Computed values

Q: What does r²SCAN+rVV10 give for the band of the twist of CH2 bonded to C and N (mixed with the rock of CH3 bonded to C; wag of CH2 bonded to C and N; 6 modes per cell) at the reacting site after the step Si-H* + Hf(NEt2)4 → Si-Hf(NEt2)3* + HNEt2 on H–Si(100)(2×1) with one Si–H bond per dimer atom (1.2 nm² cell) (remark: the product may have lower forms)?
A: The harmonic wavenumber of the band's lowest mode is 1291 cm-1 and the harmonic wavenumber of the band's highest mode is 1331 cm-1.